VMn2Fe5 in I4/mmm / r²SCAN / unscreened Drude plasma energy 3.84 eV / smallest eigenvalue of the unscreened plasma frequency tensor 3.18 eV / lowest plasmon energy 9.23 eV / −ε′/ε″ (633 nm) 0.01 / solar absorptance of an opaque sample 39 % / visible light transmittance of a 10 nm film 20 %
Ti2TaO6 in C2/m / HSE / calculated lowest direct bandgap 1.44 eV / bandgap calculated with spin–orbit coupling (SOC) 1.41 eV
InSn4 in Immm / r²SCAN / dip position in the reflection spectrum 720 nm / reflectivity at the dip wavelength 81 %
Nb10Ge7 in P-31m / r²SCAN / E_form -0.52 eV/atom
Ag8Al3 in C2/m / r²SCAN / L* 86 / colour parameter a* 0.00 / b* (CIELAB color) 5 / metric chroma C*_ab 5
Rb3ZrF7 in Cm / r²SCAN / hole mass along the b-axis 24 mₑ / hole effective mass at 9° from the a axis 24 mₑ
Y3InN2 in P63/mmc / r²SCAN / dip position in the reflection spectrum 440 nm / reflectivity at the dip wavelength 24 %
LaBiCu2O2Se2 in P4mm / r²SCAN / E_form -1.47 eV/atom
polonium in Pm-3m / r2SCAN+rVV10 / intensity reflection coefficient at 450 nm 98 % / intensity reflection coefficient at 550 nm 98 % / intensity reflection coefficient at 633 nm 98 % / intensity reflection coefficient at 650 nm 98 %
ordered Cs0.5K0.5H2 in P1 / r²SCAN / energy above the convex hull 47 meV per atom / crystal binding energy relative to isolated atoms 1.95 eV/atom / calculated density 2.22 g/cm3
FeRuRhSi in F-43m / r²SCAN / L* 78 / colour parameter a* 2 / b* (CIELAB color) -3 / metric chroma C*_ab 4
BiZnInF6 in P312 / r²SCAN / bulk elastic modulus 29 GPa
NaLi2AlH6 in R3 / r2SCAN with spin–orbit coupling / valence-band spin splitting Δ_v 0.00 meV / conduction-band spin splitting 0.00 meV
K2TlTe2 in Ibam / r2SCAN+rVV10 / interband ε_2 at 0.5 eV 4.4 / interband ε_2 at 0.75 eV 0.91 / interband ε_2 at 1 eV 0.01 / interband ε_2 at 1.25 eV 1.1 / interband ε_2 at 1.5 eV 4.5 / interband ε_2 at 2 eV 4.2
BaAg8Zn4 in I4/mmm / r²SCAN / intensity reflection coefficient at 450 nm 73 % / intensity reflection coefficient at 550 nm 78 % / intensity reflection coefficient at 633 nm 79 % / intensity reflection coefficient at 650 nm 79 %
Y3Ag4InS8 in R-3m / r2SCAN+rVV10 shifted to the HSE06 gap / ordinary refractive index at 589 nm 3.01 / refractive index n_c at 589 nm 2.85